3C-SiC (F$\bar{4}$3m), Ta$_\text{Si}$, charge +1, no free-carrier scattering, 1e20 defects/cm³
functional: r2SCAN + T-matrix and Boltzmann transport
remark: this method missed its lab check on dopants that give free carriers; the defect's scattering is probably a little low
k$_L$ (T = 300 K, boundary scattering length 20 nm): 29.9 W/m-K
k$_L$ (T = 300 K, boundary scattering length 100 nm): 63.0 W/m-K
k$_L$ (T = 300 K, boundary scattering length 1000 nm): 93.3 W/m-K